Simulation summary

| formula | symmetry | system | functional | remark | result |
|---|---|---|---|---|---|
| Ti$_4$C$_2$SSe | P$\bar{6}$m2 | (11$\bar{2}$0) surface plane, 4.8 Å thick | r2SCAN+D3(BJ)-ATM | - | specific surface energy 2.40 J m⁻² |
| SnSrS$_2$ | P2$_1$/m | (010) surface plane, 10.4 Å thick | HSE12s | - | E$_{vac}$ − E$_{CBM}$ 3.09 eV |
| Zn$_4$Ag$_8$La | I4/mmm | Mg substituting for Ag (12-fold site), Mg doping level: 12.5% | r2SCAN+rVV10+SOC | - | density of states within about 0.4 eV of the Fermi energy 0.379 states/eV per atom |
| MoTiN | I4$_1$md | - | DFT-LDA | - | density of states within about 0.2 eV of the Fermi energy 0.746 states/eV per atom |
| LaBa$_2$O$_3$ | Immm | (001) surface plane, 11.5 Å thick | GGA-PBEsol | - | density of states within about 0.2 eV of the Fermi energy 0.335 states/eV per atom |
| Ta$_2$Si | I4/mcm | K substituting for Ta, site fraction 1/16 | r2SCAN meta-GGA | - | density of states within about 0.4 eV of the Fermi energy 0.524 states/eV per atom |
| PtScGe | Pnma | neutral Sc self-interstitial, 24-atom supercell | optB88-vdW | doubtful: the cell, or its vacuum, may be too small for this result | density of states within about 0.4 eV of the Fermi energy 0.412 states/eV per atom |
| Sc$_2$Ba$_3$O$_7$ | I4/mmm | neutral Ba vacancy (12-fold site), 24-atom supercell | SCAN+rVV10 | - | density of states within about 0.4 eV of the Fermi energy 1.143 states/eV per atom |
| VTiZr$_2$S$_8$ | P$\bar{3}$m1 | neutral antisite Ti on the Zr sublattice, 36-atom supercell | rVV10 | doubtful: the cells may differ in a second way, such as a distortion that only some of them made, so their differences needn't come from the stated change | highest spin magnetic moment among all atomic sites 1.221 μ_B |
| MoInO4 | Cmmm | - | PBEsol+DMFT | - | max. long-lived d moment (PM state) 0.928 μ_B; max. d-shell μ$_{inst}$ 1.650 μ_B |
| PdSr$_2$Ba$_6$ | Fm$\bar{3}$m | - | r2SCAN meta-GGA | - | unit-cell edge length a 12.84 Å |
| SnZrLaKO$_6$ | I$\bar{4}$ | - | MACE-MPA-0 (machine-learned potential) | - | V/N 14.0 A^3/atom |
| AlPd | P2$_1$3 | Ir substituting for Al, site fraction 1/16 | HSE06 hybrid DFT | - | energy of substitution 3.03 eV |
| Al$_6$TaTi$_5$ | Cmmm | Zr substituting for Ti (next to 8 Al, 1 Ta and 3 Ti), site fraction 1/15 | mBEEF | doubtful: it includes the strain energy of another functional's geometry | energy of substitution 0.08 eV |
| Co2FeSi | Fm-3m | Ni substituting for Co, 1 in 16 | r2SCAN meta-GGA | - | unit-cell edge length a 5.597 Å; mean dopant–neighbour distance over the 8 closest atoms 2.418 Å; ΔV$_{atom}$/V$_{atom}$ -0.128 % |
| hexagonal InYO$_3$ | P6$_3$cm | - | r2SCAN+rVV10 | - | ΔE$_f$ -2.92 eV/atom |
| AgAuTiMg | F$\bar{4}$3m | (110) surface plane, 11.4 Å thick | r2SCAN meta-GGA | - | workfunction 4.09 eV |
| NaLa2C3O9F | P-6m2 | P substituting for O (3-fold site), 1 in 27 | DD-RSH-CAM | - | computed E$_{gap}$ (HOMO-LUMO) 3.655 eV; M$_{tot}$ per cell 1 μ_B; highest spin magnetic moment among all atomic sites 0.240 μ_B |
| ZrB$_{12}$ | Fm$\bar{3}$m | (001) surface plane, 11.0 Å thick | r2SCAN meta-GGA | - | workfunction 5.31 eV |
| Y$_5$LaAs$_6$ | C2/m | - | SevenNet-0 (machine-learned potential) | - | V/N 25.7 A^3/atom |
| SiTe | P$\bar{3}$m1 | I substituting for Te (site 3 of 3), site fraction 1/24 | r2SCAN meta-GGA | doubtful: it includes the strain energy of another functional's geometry | energy of substitution 0.56 eV |
| VSrO$_3$ | P2$_1$/m | (010) surface plane, 5.9 Å thick | DFT-LDA | doubtful: it includes the strain energy of another functional's geometry | specific surface energy 0.91 J m⁻² |
| AlZnNO | Pca2$_1$ | (100) surface plane, 5.5 Å thick | MACE-MPA-0 (machine-learned potential) | - | specific surface energy 1.25 J m⁻² |
| ZnCd$_3$Se$_3$Te | R3m | As substituting for Te, site fraction 1/4 | HSE06 hybrid DFT | doubtful: it includes the strain energy of another functional's geometry | energy of substitution 2.04 eV |